Computed values

CrRh2Co(1 0 0) surface (I4/mmm), 7.4 Å thick | DFT-HSE06 | density of states within about 0.2 eV of the Fermi level 0.497 states/eV per atom | spin polarisation near the Fermi level 33.60 % | largest spin moment on one atom 3.763 μB
Hf6Zr2CN7 (Pmmm), neutral point defect V(Zr) (next to 2 C and 4 N), calculated in a cell of 32 atoms | DFT-HSE06 | density of states within about 0.4 eV of the Fermi level 0.200 states/eV per atom